Calculated properties

rVV10 run on BiSbSTeSe (No. 8) finished: softest optical mode frequency at q = 0 (negative if unstable) = 20.13 1/cm
PBEsol+D3(BJ) run on Al2Se3 (Cc), +2% biaxial strain in the (001) plane, other dimensions held finished: theoretical minimum direct energy gap = 1.867 eV [expt.: unstrained Al2Se3 (α, monoclinic, Cc): band gap 3.1 eV]
PBEsol run on MgZn2Cd4O7 (No. 44) finished: polycrystalline transverse sound velocity = 2.014 km s⁻¹, θ_D^el = 281.1 K
HSE06 run on MgRh5 (No. 189) finished: mean density of states in a window of roughly ±0.2 eV centred on E_F = 0.593 states/eV per atom
CHGNet 0.3.0 (machine-learned potential) run on La4AlGa3 (No. 8), -1% isotropic strain within the (001) plane (remark: doubtful: it relaxed to a cell whose proportions differ from the given one's by over 8%; without LO-TO splitting) finished: highest Γ-point phonon frequency = 186 1/cm
vdW-DF run on GeSiO4 (No. 65) finished: ΔH_f = -2.18 eV per atom
LDA run on CoNi2Ga3 (No. 123) finished: mean density of states in a window of roughly ±0.2 eV centred on E_F = 0.553 states/eV per atom
PBEsol run on Mo4AuC2As (No. 187) finished: mean atomic volume = 13.4 Å3/atom